Simulation summary

At the r²SCAN+rVV10//rev-vdW-DF2 level, CH3OH on Mo(110) precovered with 1.7 ethylbenzene molecules per nm² (1.75 nm² cell, PhEt: ethylbenzene) (remark: the same calculation in rev-vdW-DF2 missed its lab check on clean surfaces; the search may have missed a lower arrangement of the layer; the clean surface's cell may differ in width) shows a change in adsorption energy from the clean surface (positive if weaker) of 0.26 eV. At the RPBE//rev-vdW-DF2 level, H2 adsorbed on Ru(0001) precovered with 1.3 cymene per nm² (1.59 nm² cell, cymene: p-cymene) (remark: the same calculation in rev-vdW-DF2 missed its lab check on clean surfaces; an adsorbed state may be short-lived; it may split as it lands; the clean surface's cell may differ in width) shows a change in adsorption energy from the clean surface (positive if weaker) of 0.13 eV.